Calculated properties

When Ti₂Ag (space group No. 139) (uniaxial strain ε = -1.5% along [001]) is calculated with DFT (LDA), the near-Fermi-level density of states (DOS, window half-width ≈ 0.2 eV) is 0.668 states/eV per atom and the mean magnitude of the group velocity on the Fermi surface is 3.338 10⁵ m/s. We ran DFT (PBEsol) on Zn₂GeSiN₄ (space group No. 82) and found that its V/N is 11 A^3/atom. We ran DFT (PBEsol) on PtSnS (space group No. 29) and found that its bulk modulus B is 133 GPa. We ran DFT (r2SCAN) on CdMgS₂ (space group No. 31) (uniaxial strain ε = +1.2% along [001]) and found that its a-axis lattice constant is 4.060 Å, its unit-cell edge length b is 8.114 Å, its c lattice constant is 5.834 Å, its ρ_calc is 3.471 g/cm^3, its mean nearest-neighbour distance is 2.473 Å and its shortest S–neighbor distance in the first coordination shell is 2.447 Å. When CaBi₂SnO₆ (space group No. 146) (uniaxial strain ε = +1% along [112̄0]) is calculated with HSE12 (remark: doubtful), the calculated VBM–CBM gap is 4.8 eV. We ran DFT (PBEsol) on Ge₂Al₃GaO₈ (space group No. 1) and found that its electron effective mass is 1.18 m0. When In₃Ga₅P₂As₆ (space group No. 160) (biaxially strained by +1.6% in the (0001) plane, cell otherwise fixed) is calculated with MACE-MPA-0+D3(BJ) (machine-learned potential), the lowest ω_opt(Γ) (< 0 if imaginary) is 25.07 cm^-1. We ran HISS on SrTiF₆ (space group No. 166) (ε_biax = -0.75% in the (0001) plane) and found that its calculated smallest valence-to-conduction band gap at the same k-point is 7.688 eV.